LiFeAsO4 in Fdd2 | r2SCAN+U | computed direct band gap: 2.39 eV
Cs2Ga6Ge3Te14 in P-3m1, (11-21) face | r2SCAN+rVV10 | surface energy γ: 0.40 J m⁻²
Nb2Mn4Ga3C3 in C2/m | r2SCAN | cell volume per atom: 12.1 Å^3/atom
Na3TbHfO5 in P2/c | r2SCAN (remark: 4f moments left out) | magnetization M: 0.00 μB/atom
BiSnCl5 in P2_1/c | r2SCAN+rVV10 | mass density: 4.19 g/cm^3 | signed distance to the hull of all other phases (positive above): 37 meV atom⁻¹ | atomization energy per atom: 2.98 eV/atom
Ni8Pt3Zn in P4/mmm, double counting: fixed, kelvin: 600 | PBEsol+DMFT at 600 K with a fixed double counting, paramagnetic | DMFT gap in the paramagnetic phase: 0.0 eV | mass renormalisation factor within DMFT: 1.80 | Sommerfeld coefficient γ per formula unit from DMFT: 91.2 mJ/(mol K²) | largest PM-state long-lived site magnetic moment along one axis calculated with DMFT: 0.30 μ_B | largest unscreened (instantaneous) local moment along one axis within DMFT: 1.05 μ_B
Cu4O in C2/m | r2SCAN | mass density: 7.29 g/cm^3 | signed distance to the hull of all other phases (positive above): 41 meV atom⁻¹ | atomization energy per atom: 3.95 eV/atom | DOS(E_F): 0.14 per eV per atom
Mo3Mn8In in P-4m2 | r2SCAN | mass density: 8.11 g/cm^3 | signed distance to the hull of all other phases (positive above): 147 meV atom⁻¹ | atomization energy per atom: 3.62 eV/atom | DOS(E_F): 0.72 per eV per atom
WRe4OsC3 in P6_3mc | r2SCAN | formation enthalpy: -0.08 eV/atom
MgZn3S4 in R3m | r2SCAN | magnetization M: 0.00 μB/atom
ZrO2 in Cmcm, (110) surface | r2SCAN | surface energy γ: 0.07 J m⁻² [expt.: ZrO2 (monoclinic, P21/c): mean surface energy = 1.9 J/m² (surface enthalpy, derived from experimental data)]
MnSi2Bi in P1 | r2SCAN+rVV10 | cell volume per atom: 18.0 Å^3/atom
MgTi5Cr6Ge6 in Amm2, (211) surface | r2SCAN | surface energy γ: 1.78 J m⁻²
Mo3Mn6InSi2 in Immm, no spin | r2SCAN | mass density: 8.70 g/cm^3 | atomization energy per atom: 3.90 eV/atom | DOS(E_F): 0.854 per eV per atom
ZnScO in P-3 | r2SCAN | cell volume per atom: 13.9 Å^3/atom
PdSb2 in Pnnm | r2SCAN+rVV10 | magnetization M: 0.00 μB/atom